First-principles data

trigonal Ge2Si5C5 (P3m1), at 1 GPa | DFT (r2SCAN) | mean density of states in a window of roughly ±0.4 eV centred on E_F 0.197 states/eV per atom
cubic CrHfF6 (Fm-3m) | SevenNet-l3i5 (machine-learned potential) (remark: without LO-TO splitting) | highest optical phonon frequency at Γ 634 1/cm
cubic CdIn (Pm-3m) | rev-vdW-DF2 | formation energy from the elements 0.05 eV atom⁻¹
orthorhombic FeCoMnNi (Pmmm), +2% uniaxial strain along [100], other dimensions held | revTPSS | mean density of states in a window of roughly ±0.2 eV centred on E_F 1.293 states/eV per atom | Fermi-surface average of v_F 2.679 10⁵ m/s | spin polarization around the Fermi energy 26.87 % | largest on-site spin moment 1.938 μ_B
Sn2PtS5Se (P3m1), +0.5% uniaxial strain along [0001] | PBE+D3(BJ) | theoretical E_g (direct) 1.281 eV
tetragonal tantalum dioxyfluoride (P4_2/mmc) | HSE06@PBE | theoretical E_g (direct) 4.351 eV [lab value: TaO2F (Pm-3m): optical gap = 4.1 eV (powder, diffuse reflectance)]
WVO4 (Cmmm), -0.5% biaxial strain in the (010) plane | DFT-PBE | V/N 10.8 Å³ per atom
tetragonal niobium diarsenide (I4/mmm) | MACE-MPA-0 (machine-learned potential) | G_VRH 88.74 GPa | modulus of elasticity (Hill average) 226.9 GPa | stiffness matrix element C11 284.3 GPa | stiffness matrix element C12 166.5 GPa | stiffness matrix element C13 87.38 GPa | stiffness matrix element C33 293.7 GPa